First-principles data

Within r2SCAN + SOC, MnCo5Zn2 (space group I4/mmm) is found to have a magnetic anisotropy constant of -0.96 MJ/m³ and a magnetic anisotropy energy of -0.093 meV per magnetic atom.
Within r2SCAN + SOC, Cs2KCrH6 (space group Fm-3m) is found to have a magnetic anisotropy constant of -0.015 MJ/m³ and a magnetic anisotropy energy of -0.017 meV per magnetic atom.
Within r2SCAN + SOC, ZrMn2 (space group R-3m) is found to have a magnetic anisotropy constant of -1.27 MJ/m³ and a magnetic anisotropy energy of -0.20 meV per magnetic atom.
Co4Ir5 (space group I4/mmm) was studied in r2SCAN + SOC, where its magnetic anisotropy constant equals 4.35 MJ/m³ and its magnetic anisotropy energy equals 0.79 meV per magnetic atom.
Within r2SCAN + SOC, FrGdSe2 (space group R-3m) is found to have a magnetic anisotropy constant of 0.14 MJ/m³ and a magnetic anisotropy energy of 0.12 meV per magnetic atom.
RbMo(SO4)2 (space group P-3) was studied in r2SCAN + SOC, where its magnetic anisotropy constant equals -0.17 MJ/m³ and its magnetic anisotropy energy equals -0.18 meV per magnetic atom.
Within r2SCAN + SOC, ScV5Ru6 (space group Cmmm) is found to have a magnetic anisotropy constant of 0.057 MJ/m³ and a magnetic anisotropy energy of 0.030 meV per magnetic atom.
MgHfCoNi (space group F-43m) was studied in r2SCAN + SOC, where its magnetic anisotropy constant equals 0.47 MJ/m³ and its magnetic anisotropy energy equals 0.17 meV per magnetic atom.
Within r2SCAN + SOC, MnO(SeO4) (space group C2/c) is found to have a magnetic anisotropy constant of 0.063 MJ/m³ and a magnetic anisotropy energy of 0.033 meV per magnetic atom.
V4Cr3Co (space group Pmmm) was studied in r2SCAN + SOC, where its magnetic anisotropy constant equals 0.0068 MJ/m³ and its magnetic anisotropy energy equals 0.0005 meV per magnetic atom.
Within r2SCAN + SOC, TaMo2O6 (space group P42nm) is found to have a magnetic anisotropy constant of 0.38 MJ/m³ and a magnetic anisotropy energy of 0.13 meV per magnetic atom.
Within r2SCAN + SOC, La2CoNi3As4 (space group P-4m2) is found to have a magnetic anisotropy constant of 0.060 MJ/m³ and a magnetic anisotropy energy of 0.064 meV per magnetic atom.
TiNbPt6 (space group P4/mmm) was studied in r2SCAN + SOC, where its magnetic anisotropy constant equals -0.10 MJ/m³ and its magnetic anisotropy energy equals -0.038 meV per magnetic atom.
Within r2SCAN + SOC, Ni4Pd2Pt (space group Cmmm) is found to have a magnetic anisotropy constant of 0.0062 MJ/m³ and a magnetic anisotropy energy of 0.0009 meV per magnetic atom.
MnRhAu2 (space group I-4m2) was studied in r2SCAN + SOC, where its magnetic anisotropy constant equals -0.59 MJ/m³ and its magnetic anisotropy energy equals -0.23 meV per magnetic atom.
Within r2SCAN + SOC, Y2CoZn (space group P4/mmm) is found to have a magnetic anisotropy constant of -0.059 MJ/m³ and a magnetic anisotropy energy of -0.031 meV per magnetic atom.
Within r2SCAN + SOC, Sc4Co3Au (space group P4/mmm) is found to have a magnetic anisotropy constant of 0.48 MJ/m³ and a magnetic anisotropy energy of 0.13 meV per magnetic atom.
Within r2SCAN + SOC, Ti2Mn2Sn (space group Cmmm) is found to have a magnetic anisotropy constant of 1.00 MJ/m³, a magnetic anisotropy energy of 0.27 meV per magnetic atom, a magnetic anisotropy field of 4.6 T, a magnetic hardness parameter of 2.05 and a bound on the energy product of 60 kJ/m³.
VRhPt4 (space group Cmc21) was studied in r2SCAN + SOC, where its magnetic anisotropy constant equals 0.061 MJ/m³ and its magnetic anisotropy energy equals 0.033 meV per magnetic atom.
CaMg2Ni9 (space group R-3m) was studied in r2SCAN + SOC, where its magnetic anisotropy constant equals 0.27 MJ/m³ and its magnetic anisotropy energy equals 0.029 meV per magnetic atom.
Fe5Rh6Zn (space group Immm) was studied in r2SCAN + SOC, where its magnetic anisotropy constant equals 0.19 MJ/m³, its magnetic anisotropy energy equals 0.038 meV per magnetic atom, its magnetic anisotropy field equals 0.29 T and its bound on the energy product equals 309 kJ/m³.
Within r2SCAN + SOC, Hf6FeTe2 (space group P-62m) is found to have a magnetic anisotropy constant of 0.23 MJ/m³ and a magnetic anisotropy energy of 0.26 meV per magnetic atom.
Co6NiPt12 (space group R-3) was studied in r2SCAN + SOC, where its magnetic anisotropy constant equals -1.77 MJ/m³ and its magnetic anisotropy energy equals -0.42 meV per magnetic atom.
Within r2SCAN + SOC, C8H5Mn2NO8 (space group P-1) is found to have a magnetic anisotropy constant of 0.0065 MJ/m³ and a magnetic anisotropy energy of 0.0049 meV per magnetic atom.
Within r2SCAN + SOC, Y2Fe2Rh2IrB4 (space group Fmmm) is found to have a magnetic anisotropy constant of 0.0071 MJ/m³ and a magnetic anisotropy energy of 0.0031 meV per magnetic atom.
Within r2SCAN + SOC, CrMo2S4 (space group C2/c) is found to have a magnetic anisotropy constant of 0.18 MJ/m³ and a magnetic anisotropy energy of 0.13 meV per magnetic atom.
Within r2SCAN + SOC, TiFeNiGa (space group F-43m) is found to have a magnetic anisotropy constant of -0.16 MJ/m³ and a magnetic anisotropy energy of -0.051 meV per magnetic atom.
Within r2SCAN + SOC, CoNi14Ir (space group Amm2) is found to have a magnetic anisotropy constant of 0.091 MJ/m³ and a magnetic anisotropy energy of 0.0066 meV per magnetic atom.
Within r2SCAN + SOC, BaZnMn2F8 (space group P2/m) is found to have a magnetic anisotropy constant of 0.067 MJ/m³ and a magnetic anisotropy energy of 0.036 meV per magnetic atom.
Na4CrIr3S8 (space group R-3m) was studied in r2SCAN + SOC, where its magnetic anisotropy constant equals 0.023 MJ/m³ and its magnetic anisotropy energy equals 0.040 meV per magnetic atom.
Within r2SCAN + SOC, W2CoIr5 (space group Amm2) is found to have a magnetic anisotropy constant of 2.02 MJ/m³ and a magnetic anisotropy energy of 1.4 meV per magnetic atom.
Within r2SCAN + SOC, chi-Fe5C2 is found to have a magnetic anisotropy constant of 0.0018 MJ/m³ and a magnetic anisotropy energy of 0.0001 meV per magnetic atom.